(11-20) MgHf2C surface (R-3m, no. 166), 6.5 Å thick film by PBEsol => work function Φ 3.34 eV
(100) TiNi3 surface (I4/mmm, no. 139), 7.1 Å thick film by AM05 => work function Φ 3.90 eV
(11-20) layered LiRhO2 surface, 7.6 Å thick film by PBEsol => work function Φ 4.33 eV
V2Se3, neutral Va_{Se} center (site 1 of 3) in a sheet, 30-atom supercell by LDA => work function Φ 5.19 eV
(100) MnNi4Ge surface (C2/m, no. 12), 15.0 Å thick film by HSEsol => work function Φ 3.99 eV
NbV2Ga2, (001) thin film, t_film ≈ 10 Å, surface ∥ parent {110}_tet, Ti replacing the outermost V by r²SCAN (remark: doubtful) => work function Φ 3.05 eV
(110) Ti2NbIn surface (P4/mmm, no. 123), 7.1 Å thick film by HSE06 => work function Φ 4.45 eV
(100) SrRh2Ga2 surface (I4/mmm, no. 139), 8.6 Å thick film by HISS+SOC => work function Φ 3.56 eV
(100) LaRhGa surface (P4/nmm, no. 129), 8.6 Å thick film by r²SCAN => work function Φ 3.24 eV
CrAl4, (101) thin film, t_film ≈ 12 Å, surface ∥ parent {215}_tet, In replacing the outermost Al by rMS-RPBEl (remark: doubtful) => work function Φ 4.10 eV
LuOBr, Te substituting for Br in a sheet, 25% Te by HSE06 (remark: doubtful) => work function Φ 6.24 eV
(11-20) AuInBi surface (P63mc, no. 186), 9.0 Å thick film by HSE06 (remark: doubtful) => work function Φ 3.89 eV